First-principles data

WCu3Ni4 (I4/mmm) | MACE-MPA-0 (machine-learned potential) | volume per atom: 11.9 Å³/atom
Cl5CrTi (Immm) | PBEsol | volume per atom: 23.9 Å³/atom
CdI6Mg2 (C2/m), 2 GPa | rev-vdW-DF2 | volume per atom: 32.1 Å³/atom
ordered Hf0.25Zr0.75Si2 (Pm) | PBEsol | volume per atom: 16.2 Å³/atom